Q: What does r2SCAN meta-GGA give for a Te dopant on an As site paired with the H interstitial in cubic GaAs (charge 0, atom: Ga with 1 H at 1.62 Å and 3 As at 2.43 Å, 1.6 Å from the defect)?
A: The Bader charge of Ga (ground state) is 0.74 e and the change in the Bader charge of Ga (from the perfect crystal) is 0.07 e.